Simulation summary

Compound	Space group	System	Theory	Result
cubic InP	F-43m	oxygen on the phosphorus sublattice at the P core of an undissociated 60° perfect dislocation, Burgers vector 1/2⟨110⟩, line along ⟨110⟩, glide plane (111), core structure: glide set, with a 5/7 ring and a single period, one defect per 16.7 Å of line	DFT (r2SCAN)	O nearest-neighbour distance at the dislocation core (q = +1) 2.12 Å; Löwdin atomic charge of O at the dislocation core (defect charge state +1) -0.76 e; lowest-energy site to core center distance (q = +1) 1.7 Å; Voronoi excess volume, before segregation, of its most favourable core site at charge +1 -9.4 %
hexagonal Zr	P63/mmc	O interstitial at the 1/3⟨11-20⟩{1-100} edge dislocation, 1/3⟨11-20⟩(1-100) slip system, line direction ξ = [0001], 1 defect per 10.2 Å of line length	DFT-PBEsol	O nearest-neighbour distance at the dislocation core 2.23 Å; net charge of O at the dislocation core from Löwdin population analysis -0.56 e; distance from the dislocation core center to the most stable site 4.0 Å; excess Voronoi volume of the lowest-energy site, evaluated in the undecorated dislocation core 3.5 %